Computed values

Crystal  System  Method  Remark  Result
the reaction Mo(CH2CHCH2)2* → Mo(CH2CHCH2)* + CH2CHCH2* on Mo(110)  -  rev-vdW-DF2  this method missed its lab check  activation energy from the adsorbed reactant 1.01 eV
bond-breaking step that turns adsorbed NH3 into adsorbed NH2 plus hydrogen adatom on Al/Sc-terminated Al3Sc(111)  -  r²SCAN+rVV10//rev-vdW-DF2  the same calculation in rev-vdW-DF2 missed its lab check  activation energy from the adsorbed reactant 1.26 eV; apparent activation barrier, referenced to the gas-phase reactant 0.14 eV
CH2NH* → CH2* + NH* on Ni/Si-terminated NiSi(111)  -  optB88-vdW//rev-vdW-DF2  the same calculation in rev-vdW-DF2 missed its lab check  activation energy from the adsorbed reactant 1.08 eV; apparent activation barrier, referenced to the gas-phase reactant -1.32 eV
dissociation of HCl* into Cl* and H* on Si-terminated C49 TiSi2(021) (lattice parameters a < c < b)  -  optB88-vdW//rev-vdW-DF2  the same calculation in rev-vdW-DF2 missed its lab check  activation energy from the adsorbed reactant 0.07 eV; apparent activation barrier, referenced to the gas-phase reactant -0.21 eV
the reaction CHCH(O)CHCHC* → CCHCHCHO* + CH* on W(110)  -  optB88-vdW//rev-vdW-DF2  the same calculation in rev-vdW-DF2 missed its lab check  activation energy from the adsorbed reactant 0.37 eV
dissociation of adsorbed HCOO into adsorbed HCO and O on Ru(0001)  -  RPBE//rev-vdW-DF2  -  activation energy from the adsorbed reactant 1.13 eV
reaction HCO* → CH* + O* on Ir(111) precovered with 5.8 CH per nm²  1.03 nm² of surface per periodic cell  optB88-vdW//rev-vdW-DF2  the same calculation in rev-vdW-DF2 missed its lab check on clean surfaces' barriers; the barrier may be too high, as the path starts above the reactants' lowest state  activation energy from the adsorbed reactant 1.92 eV; activation energy of the reverse reaction from the separately adsorbed products 1.54 eV; change in transition-state energy from the clean surface, with both energies relative to the gas 0.76 eV
decomposition of adsorbed Al(CH3CH(CH2)CH3)Br2 to adsorbed Al(CH3CH(CH2)CH3)Br and an adsorbed bromine atom on the aluminum-terminated (110) surface of γ-TiAl  -  rev-vdW-DF2  this method missed its lab check; the top lies below the separated reactants or products  activation energy from the adsorbed reactant 0.10 eV; apparent activation barrier, referenced to the gas-phase reactant -1.86 eV